- MoO2F2 adsorbed on Mo(110) precovered with 10.7 F per nm², 1.12 nm² cell: rev-vdW-DF2 (remark: the layer rearranges into a higher form than its reference, and a lower one may exist; the layer has a lower arrangement that the search missed) shortest bond from adsorbate Mo to surface Mo 2.68 Å, shortest bond from adsorbate O to surface Mo 2.04 Å, Mo-F bond length within the adsorbate 1.87 Å, longest Mo-O bond length within the adsorbate 2.12 Å
- single Y atom adsorbed on monolayer 1T-SnS2: rev-vdW-DF2 (remark: the same calculation in r2SCAN+rVV10 missed its lab check on metal adatoms) adsorption energy from the free atom (negative if bound) -6.236 eV
- PtAl2 [Fm-3m], I migration by the interstitial mechanism, at rest I takes a site of Pt and pushes that atom out, at the highest saddle for diffusion in three dimensions, I next to 4 Pt and 4 Al, host Al displaced off the lattice sites: r²SCAN Bader charge of I -0.17 e, Bader volume of I 27.5 Å³
- amorphous Ga-Zn oxide (Ga:Zn = 1:5), Zn atom (neighbours O at 1.92, 1.94, 1.95 and 1.98 Å; nearest metal Zn at 2.90 Å; 4.97 Å from the defect) at an O vacancy holding one H (charge 0; as H on metal; the missing O was bonded to 1 Ga and 2 Zn; nearest metals Zn at 1.6 Å, Ga at 1.9 Å, Zn at 1.9 Å, Zn at 3.1 Å and Zn at 3.5 Å): r²SCAN (remark: a learned potential made the glass; it may ionize in a larger cell; this form is never the stable one in HSE06) net s spin on the atom (in its PAW sphere) 0.004 electrons, net p spin on the atom (in its PAW sphere) 0.004 electrons, net d spin on the atom (in its PAW sphere) 0.004 electrons
- TaC [Fm-3m], Be dopant on a C site, Δμ_i ≤ 0 and vacancy E_f ≥ 0 as the only bounds on the rich limits, no limits from other compounds: r²SCAN (remark: not checked against measurements) solution energy (Ta-rich, Be from bulk Be) 1.33 eV, solution energy (C-rich, Be from bulk Be) 1.96 eV
- W diffusion along the coincidence interface of Ru(0001) with Ta-terminated WC-type TaN(0001), coincidence-site match of 16:13 surface cells, θ = 13.9°, TaN strain 2.2%, 2.2%: RPBE (remark: the same calculation in r2SCAN missed its lab check; an idealized interface; metastable, as the host can rebuild around the defect) activation energy including any defect formation (along [2-1-10]) 3.97 eV, activation energy including any defect formation (along [01-10]) 3.97 eV, activation energy in the easiest direction minus the bulk's -0.94 eV, activation energy in the easiest direction minus the bulk's, plus the segregation energy -1.06 eV
- beta-SiC, P dopant on a Si site paired with the Si vacancy, 3C polytype, charge 0, spin 3/2, about Cs symmetry, nucleus: Si with 4 C at 1.83 to 1.92 Å, 4.91 Å from the atom with the most spin, mean of 2 alike: r2SCAN on HSE06 geometries (remark: the isotropic part lacks core polarization) isotropic ²⁹Si hyperfine coupling a 9.95 MHz, axial ²⁹Si hyperfine coupling b (A∥ = a + 2b) -0.17 MHz
- Ru_2/m-HfO2(-111) with 2.3 terminal OH/nm² and 2.3 bridging OH/nm², adsorbed without reacting with the surface: r2SCAN+rVV10 (remark: this method missed its lab check; rests on an intact structure that is metastable against reacting with the surface) energy of the heaped or upright form less the flat-lying form 0.49 eV
- Ta [Im-3m], substitutional Hf atom: RPBE (remark: the same calculation in PBEsol missed its lab check) isotropic principal value of the elastic dipole (positive if it expands the crystal) 4.3 eV
- amorphous mixed oxide of indium, gallium and zinc in the atomic proportions 2:1:3, O atom (bonded to 2 In and 2 Zn; 2.33 Å from the defect) at an O vacancy holding one H (charge -1; as H on metal; the missing O was bonded to 2 In and 2 Zn; nearest metals Zn at 1.7 Å, In at 1.8 Å, Zn at 2.0 Å, In at 2.4 Å and In at 3.5 Å): HSE06 on r2SCAN geometries (remark: such values missed their lab check; a learned potential made the glass; it may ionize in a larger cell; metals trap two of the electrons, and in HSE06 such forms are almost never as stable as charge +1) quadrupole coupling C_Q of ¹⁷O 2.45 MHz
- wurtzite-type GaN with zinc substituted on 37.5% and tungsten on 12.5% of the cation sites, no applied stress, one SQS realization with cell contents Ga24Zn18W6N48: HSE06 (remark: not checked against measurements) electromechanical coupling kt² 0.9 %
- Rh(EtCp)(CO)2 adsorbed on Rh(111) precovered with 7.6 O per nm², cell cross-section 1.57 nm^2: rev-vdW-DF2 (remark: this method missed its lab check on clean surfaces; the layer rearranges into a higher form than its reference, and a lower one may exist; it may split as it lands; the layer has a lower arrangement that the search missed; the search may have missed a lower arrangement of the layer) change in adsorption energy from the clean surface (positive if weaker) 0.91 eV
- aqueous reaction Si(NH2)2(OH)-N(SiH3)2 + H2F3⁻ (Si–N scission, SiN_x cluster model), 3 additional explicit water molecules, 1 M etchant, associative mechanism: r2SCAN-D4/SMD//B3LYP-D4 (remark: this method missed its lab check; in ωB97M-V/SMD it lies below a neighboring minimum, so is no barrier from that side) Gibbs energy of the fourth transition state relative to the separated reactants (H transfer, 25 °C) -24.9 kJ/mol, Gibbs energy of the fifth transition state relative to the separated reactants (H transfer, 25 °C) -22.5 kJ/mol
- substitutional C on an O site with added H near the amorphous HfO2/amorphous In3GaZn2O8 interface, in the amorphous In3GaZn2O8, 2.5 Å away from interface 1: HSE06 (remark: one site in one model; this method missed its lab check) isotropic C-13 hyperfine coupling of the atom with the most spin (charge state 0) 66.8 MHz
- bare InP(110) surface, surface In atom (bonded to 3 P, and to N of the adsorbate; 0.4 Å below the adsorbate-free surface's top heavy atom; one of 2 alike) beside intact adsorbed Hf(NMe2)4, adsorption density 0.68 nm⁻²: HSE06 ΔSCF on r2SCAN+rVV10 geometries (remark: its lab check passed, but had no case like this) core-level In 3d5/2 binding-energy shift (relative to the substrate's own line) -0.05 eV
- sixfold-coordinated site on GaF3(01-12), reaction GaBr3* → Ga vacancy + GaBr3(g) at a top Ga atom (originally bonded to 6 F), 2.01 nm^2 surface supercell: RPBE//r2SCAN+rVV10 (remark: not checked against measurements; a state may be metastable) desorption energy of the etch product -0.25 eV
- α-cristobalite SiO2(101) with 4.9 single silanols per nm², gain peak (mostly the O-H stretch of weakly hydrogen-bonded OH bonded to Mg and Si) in the infrared difference spectrum (after less before, reacting groups only, field normal to the surface, 20 cm-1 line width) of the step Mg-O-H* + HfCl4 → Mg-O-HfCl3* + HCl (earlier: MgCp2 binds at O-H and loses Cp as CpH, then H2O replaces the grafted group's Cp with OH, releasing CpH), 1.6 nm² cell: r2SCAN+rVV10 (remark: not checked against measurements; other bonds also changed, which the equation doesn't show; the product may have lower forms) infrared intensity gained (per cell, as that of one line of the same height) 180 km/mol
- pristine Ir(111), C atom (bonded to 3 H and C; C-C 1.49 Å; one of 4 alike) of intact adsorbed Ir(acac)3, adsorption density 0.63 nm⁻²: r2SCAN on r2SCAN+rVV10 geometries Bader charge of C (ground state) -0.02 e, Bader charge of C (with the core hole, counting its charge) -1.15 e, adsorbate's gain of Bader electrons with the core hole (which overstates the charge transfer) 0.62, range of the initial-state C 1s shifts over the like atoms (highest less lowest) 0.40 eV
- CH3CH2OH* → CH3CH2O* + H* on Ru(0001) with 1.3 2,4-dimethylpentadienyl ligands per nm² preadsorbed, 1.59 nm² cell, dmpd: 2,4-dimethylpentadienyl: harmonic transition-state theory on optB88-vdW//rev-vdW-DF2 (remark: the same calculation in rev-vdW-DF2 missed its lab check on clean surfaces' barriers; any barrier to entering the layer is left out) log10 of the reaction probability per collision from the gas (300 °C, if the layer doesn't block it) -1.2
- Pca2₁ Hf0.5Zr0.5O2 with 6.25% Ag on cation sites, compensated by vacancies on 4.69% of O sites, fully relaxed (zero stress), one Hf15Zr15Ag2O61 SQS realization, single ferroelectric domain, Voigt axes 1 ∥ long lattice vector and 3 ∥ P counted from fluorite: LDA (remark: not checked against measurements) elastic constant C44 59 GPa, elastic constant C55 69 GPa, elastic constant C66 91 GPa
- O vacancy near the SiO2/4H-SiC interface on the polar basal-plane faces, 2.6 Å into the amorphous SiO2 from interface 2, the C face, (000-1), of 4H-SiC against SiO2, total charge 0, reaction: Si-Si + H2O → Si-OH + H-Si: HISS (remark: one path at one site in one model; an end point may not be fully relaxed; the top is that of the reactants' approach, before the bond breaks; the reactants have a lower arrangement; the bond breaks after this top; not checked against measurements) forward barrier 0.69 eV
- rutile TiO2, Fe dopant on a Ti site, charge -1, spin 5/2, about D2h symmetry, nucleus: Ti with 6 O at 1.92 to 2.00 Å, 2.96 Å from the atom with the most spin, mean of 2 alike: r2SCAN on HSE06 geometries net spin on the atom (in its Voronoi cell) 0.003 electrons
- a Si dangling bond (backed by two Si and one Ge) near the interface of HfO2/SiO2 on Si0.75Ge0.25(001) strained to Si, 0.4 Å into the Si0.75Ge0.25 from interface 1, the upper (001) face of Si0.75Ge0.25 against SiO2, total charge 0, reaction: Si• + NH3 → Si-NH2 + H: r2SCAN+rVV10 (remark: one path at one site in one model; the bonds that change differ from those named; the released atom ends up bonded, not free; not checked against measurements) energy of the initial state relative to the neutral dangling bond alone and NH3 in the gas -1.01 eV, energy of the transition state relative to the neutral dangling bond alone and NH3 in the gas 0.40 eV
- wurtzite AlN [P6_3mc], C dopant on an Al site, spin-polarized, total moment 1 μB at charge state +2 and 0 μB at charge state +1: r²SCAN (remark: one charge would lose its carrier to a band; this method missed its lab check) transition level above valence band (+2/+1) -0.12 eV, transition level below conduction band (+2/+1) 5.02 eV